Formula, Case, Functional, Remark, Energy change on adsorption of the intact molecule (negative if bound) [eV]
amorphous SiO₂ surface with an OH density of 4.1 nm⁻², "tricarbonyl(1,3-cyclohexadiene)ruthenium adsorbed on a full inhibitor layer of trimethoxy(propyl)silane (bound by Si(nPr)(OMe)3 + H* → SiC5H13O2* + CH4O; 2.8 per nm²), less one molecule per cell,, 1.45 nm² periodic slab model", r2SCAN+rVV10, not checked against measurements; one patch of a glass that a learned potential made; the slab has a lower form, -0.71